Compound & System & Method & Remark & Thermochemical threshold energy at 0 K [eV] \\
\hline
the gas-phase dissociative ionization e⁻ + S(OMe)2 → S(OMe)⁺ + OCH3 + 2 e⁻ & - & PBE0-D3(BJ)//ωB97X-D3(BJ) & not checked against measurements & 11.41 \\
the gas-phase dissociative ionization e⁻ + SiHFI → SiHF⁺ + I + 2 e⁻ & - & ωB97M-V//ωB97X-D3(BJ) & not checked against measurements & 11.14 \\
gas-phase dissociative electron attachment e⁻ + MgEt(OH) → MgEt + OH⁻ & - & B2GP-PLYP-D3(BJ)//ωB97X-D3(BJ) & not checked against measurements & 2.95 \\
gas-phase dissociative ionization e⁻ + RuMeF3 → RuF3 + CH3⁺ + 2 e⁻ & - & B2GP-PLYP-D3(BJ)//ωB97X-D3(BJ) & not checked against measurements; a ground state's spin is unsure & 11.82 \\
gas-phase dissociative ionization e⁻ + ZrCl3(OMe) → ZrCl2(OMe) + Cl⁺ + 2 e⁻ & - & r²SCAN-D4//ωB97X-D3(BJ) & not checked against measurements & 18.05 \\
gas-phase ion-pair formation e⁻ + InMe3(C2H4) → InMe2(C2H4)⁺ + CH3⁻ + e⁻ & - & ωB97M-V//ωB97X-D3(BJ) & not checked against measurements & 8.12 \\
gas-phase dissociative electron attachment e⁻ + Ru(EtCp)2 → Ru(EtCp) + EtCp⁻ & - & PBE0-D3(BJ)//ωB97X-D3(BJ) & not checked against measurements & 4.24 \\
gas-phase dissociative electron attachment e⁻ + CH3CHFCH3 → iPr⁻ + F & parent molecule: 2-fluoropropane & r²SCAN-D4//ωB97X-D3(BJ) & not checked against measurements & 5.13 \\
gas-phase ion-pair dissociation e⁻ + CBrI2 → CBrI⁺ + I⁻ + e⁻ & - & r²SCAN-D4//ωB97X-D3(BJ) & not checked against measurements & 7.15 \\
gas-phase electron-impact dissociative ionization e + SnCl3(NC4H8) → SnCl2(NC4H8)⁺ + Cl + 2e & ligand: pyrrolidino & B2GP-PLYP-D3(BJ)//ωB97X-D3(BJ) & not checked against measurements & 11.03 \\
gas-phase dissociative electron attachment e⁻ + GeH2Et2 → GeHEt2⁻ + H & - & CCSD(T)//ωB97X-D3(BJ) & not checked against measurements & 2.27 \\
gas-phase dissociative electron attachment e⁻ + C6HF5 → C6HF4⁻ (SMILES Fc1[c]cc(F)c(F)c1F) + F & parent molecule: pentafluorobenzene & B2GP-PLYP-D3(BJ)//ωB97X-D3(BJ) & not checked against measurements & 2.78 \\